We ran LAK on r2SCAN geometries on a Ga atom (bonded to 4 O; 3.00 Å from the defect) at an O vacancy holding one H (charge +1; as H on metal; the missing O was bonded to 1 In, 2 Ga and 1 Zn; nearest metals Ga at 1.8 Å, Zn at 2.2 Å, In at 2.4 Å, Ga at 3.1 Å and Zn at 3.5 Å) in amorphous In-Ga-Zn oxide (In:Ga:Zn = 2:3:1) (remark: such values missed their lab check; a learned potential made the glass; includes a lasting rearrangement of the glass; the sign means little, as η is near 1) and found that its ⁷¹Ga quadrupole coupling constant (C_Q) is -21.3 MHz.
When a Ga atom (bonded to 4 O; 3.46 Å from the defect) at interstitial H (charge +1; as a hydroxyl; nearest metals Ga at 2.4 Å, Ga at 2.5 Å, Zn at 2.5 Å, Ga at 2.6 Å and Ga at 3.4 Å) in amorphous Ga-Zn oxide (Ga:Zn = 2:1) is calculated with HSE06 on r2SCAN geometries (remark: such values missed their lab check; a learned potential made the glass; includes a lasting rearrangement of the glass), the ⁷¹Ga quadrupole coupling constant (C_Q) is 20.1 MHz.
We ran LAK on r2SCAN geometries on a Ga atom (bonded to 5 O; 3.98 Å from the defect) at an O vacancy (charge +2; the missing O was bonded to 3 In; nearest metals In at 2.7 Å, In at 2.7 Å, Ga at 2.8 Å, In at 2.9 Å and In at 3.2 Å) in amorphous In-Ga-O with In:Ga = 1:1 (remark: such values missed their lab check; a learned potential made the glass) and found that its ⁷¹Ga quadrupole coupling constant (C_Q) is -18.2 MHz.
When a Ga atom (bonded to 5 O at 1.84 to 2.03 Å) in amorphous In-Ga-Zn oxide (In:Ga:Zn = 1:4:1) (defect-free, quenched sample 4) is calculated with HSE06 on r2SCAN geometries (remark: such values missed their lab check; a learned potential made the glass), the ⁷¹Ga quadrupole coupling constant (C_Q) is -8.5 MHz.
When a Ga atom (bonded to 4 O; 2.90 Å from the defect) at an O vacancy (charge +2; the missing O was bonded to 4 In; nearest metals In at 2.5 Å, In at 2.6 Å, In at 2.7 Å, In at 2.8 Å and Ga at 2.9 Å) in amorphous In-Ga-O with In:Ga = 3:1 is calculated with r²SCAN (remark: such values missed their lab check; a learned potential made the glass), the ⁷¹Ga quadrupole coupling constant (C_Q) is 24.0 MHz and the asymmetry parameter η of the electric field gradient tensor is 0.17.
When a Ga atom (bonded to 5 O; 2.38 Å from the defect) at interstitial H (charge +1; as a hydroxyl; nearest metals Ga at 2.4 Å, Zn at 2.6 Å, Zn at 2.6 Å, Ga at 2.8 Å and Zn at 3.1 Å) in amorphous multicomponent oxide with In, Ga and Zn cations in a mole ratio of 1:3:6 is calculated with r²SCAN (remark: such values missed their lab check; a learned potential made the glass), the ⁷¹Ga quadrupole coupling constant (C_Q) is 8.4 MHz and the asymmetry parameter η of the electric field gradient tensor is 0.59.
We ran r²SCAN on a Ga atom (bonded to 4 O; 3.58 Å from the defect) at interstitial H (charge -1; as H on metal; nearest metals Ga at 1.7 Å, In at 1.9 Å, In at 2.9 Å, In at 3.2 Å and Ga at 3.6 Å) in amorphous In-Ga-O with In:Ga = 2:1 (remark: such values missed their lab check; a learned potential made the glass; usually not the lowest form at this charge) and found that its ⁷¹Ga quadrupole coupling constant (C_Q) is 24.3 MHz and its asymmetry parameter η of the electric field gradient tensor is 0.56.
We ran HSE06 on r2SCAN geometries on a Ga atom (bonded to 4 O at 1.82 to 1.92 Å) in amorphous Ga-Zn-O with Ga:Zn = 5:1 (no defects, quench #4) (remark: such values missed their lab check; a learned potential made the glass) and found that its ⁷¹Ga quadrupole coupling constant (C_Q) is 18.2 MHz.
We ran r²SCAN on a Ga atom (bonded to 5 O at 1.87 to 2.16 Å) in Ga2O3 with an amorphous structure (no defects, quench #7) (remark: such values missed their lab check; a learned potential made the glass) and found that its ⁷¹Ga quadrupole coupling constant (C_Q) is -20.1 MHz and its asymmetry parameter η of the electric field gradient tensor is 0.21.
We ran LAK on r2SCAN geometries on a Ga atom (bonded to 4 O; 2.44 Å from the defect) at interstitial H (charge -1; as a hydroxyl; nearest metals Zn at 2.2 Å, Zn at 2.3 Å, Ga at 2.4 Å, Ga at 2.5 Å and Zn at 2.6 Å) in amorphous Ga-Zn-O with Ga:Zn = 1:1 (remark: such values missed their lab check; a learned potential made the glass; metals trap two of the electrons; includes a lasting rearrangement of the glass) and found that its ⁷¹Ga quadrupole coupling constant (C_Q) is 22.3 MHz.
We ran LAK on r2SCAN geometries on a Ga atom (bonded to 4 O; 3.09 Å from the defect) at interstitial H (charge -1; as a hydroxyl; nearest metals Ga at 2.6 Å, Ga at 2.6 Å, Ga at 2.8 Å, Ga at 2.8 Å and In at 3.0 Å) in amorphous In-Ga-O with In:Ga = 1:5 (remark: such values missed their lab check; a learned potential made the glass; the structure isn't a minimum in HSE06; metals trap two of the electrons, and in HSE06 such forms are almost never as stable as charge +1; includes a lasting rearrangement of the glass) and found that its ⁷¹Ga quadrupole coupling constant (C_Q) is 14.0 MHz.
When a Ga atom (bonded to 5 O at 1.83 to 2.24 Å) in amorphous Ga-Zn-O with Ga:Zn = 1:2 (no defects, quench #4) is calculated with HSE06 on r2SCAN geometries (remark: such values missed their lab check; a learned potential made the glass), the ⁷¹Ga quadrupole coupling constant (C_Q) is 22.6 MHz.
When a Ga atom (bonded to 5 O; 3.53 Å from the defect) at an O vacancy with one H 3.5 Å away (charge -1; as H on metal; the missing O was bonded to 1 Ga and 3 Zn; the metals nearest to the vacant site are Zn at 1.5 Å, Ga at 1.7 Å, Zn at 2.0 Å, In at 3.3 Å and Ga at 3.5 Å) in amorphous In-Ga-Zn oxide (In:Ga:Zn = 3:2:1) is calculated with LAK on r2SCAN geometries (remark: such values missed their lab check; a learned potential made the glass; metals trap two of the electrons, and in HSE06 such forms are almost never as stable as charge +1), the ⁷¹Ga quadrupole coupling constant (C_Q) is -6.4 MHz.
We ran HSE06 on r2SCAN geometries on a Ga atom (bonded to 5 O; 2.43 Å from the defect) at interstitial H (charge -1; as a hydroxyl; nearest metals Ga at 2.3 Å, Ga at 2.4 Å, Ga at 2.6 Å, Ga at 3.0 Å and In at 3.3 Å) in amorphous In-Ga-O with In:Ga = 1:2 (remark: such values missed their lab check; a learned potential made the glass; metals trap two of the electrons, and in HSE06 such forms are almost never as stable as charge +1) and found that its ⁷¹Ga quadrupole coupling constant (C_Q) is -11.1 MHz.
We ran LAK on r2SCAN geometries on a Ga atom (bonded to 4 O; 2.97 Å from the defect) at interstitial H (charge +1; as a hydroxyl; nearest metals Zn at 2.3 Å, Zn at 2.5 Å, Ga at 2.7 Å, Ga at 3.0 Å and In at 3.0 Å) in amorphous phase of InGaZnO4 (270 K/ps quench) (remark: such values missed their lab check; a learned potential made the glass) and found that its ⁷¹Ga quadrupole coupling constant (C_Q) is 14.3 MHz.
When a Ga atom (bonded to 4 O; 3.62 Å from the defect) at an O vacancy holding one H (charge +1; as H on metal; the missing O was bonded to 1 In, 1 Ga and 2 Zn; nearest metals Zn at 1.8 Å, Zn at 1.9 Å, In at 2.2 Å, Ga at 2.3 Å and Zn at 3.4 Å) in amorphous multicomponent oxide with In, Ga and Zn cations in a mole ratio of 2:1:3 is calculated with HSE06 on r2SCAN geometries (remark: such values missed their lab check; a learned potential made the glass), the ⁷¹Ga quadrupole coupling constant (C_Q) is 15.3 MHz.
We ran HSE06 on r2SCAN geometries on a Ga atom (bonded to 4 O; 3.14 Å from the defect) at interstitial H (charge -1; as a hydroxyl; nearest metals Ga at 2.4 Å, In at 2.5 Å, Ga at 2.7 Å, Zn at 2.7 Å and In at 2.7 Å) in amorphous multicomponent oxide with In, Ga and Zn cations in a mole ratio of 2:1:1 (remark: such values missed their lab check; a learned potential made the glass; metals trap two of the electrons, and in HSE06 such forms are almost never as stable as charge +1; includes a lasting rearrangement of the glass) and found that its ⁷¹Ga quadrupole coupling constant (C_Q) is -16.7 MHz.
We ran HSE06 on r2SCAN geometries on a Ga atom (bonded to 4 O at 1.81 to 1.90 Å) (the lower in coupling of 2 such) in amorphous In-Ga-Zn oxide (In:Ga:Zn = 3:1:1) (defect-free, quenched sample 6) (remark: such values missed their lab check; a learned potential made the glass) and found that its ⁷¹Ga quadrupole coupling constant (C_Q) is -22.7 MHz.